Computed values

Task: estimate the TASK on r2SCAN geometries result for ZnTe (F-43m) with I on 6.25% of the Te sites (1.1×10²¹ cm⁻³) (periodic array of neutral dopants, at the undoped r2SCAN+rVV10 lattice, no spin-orbit coupling) (remark: not checked against measurements).
Answer: band velocity relative to the undoped band's (corrected for the array's band folding, at the Fermi surface) 0.97, spectral weight kept by the unfolded band (at the Fermi surface) 95 %, share of the band on I (at the Fermi surface) 3.8 % and share of the band on the replaced atom before doping (at the Fermi surface) 2.9 %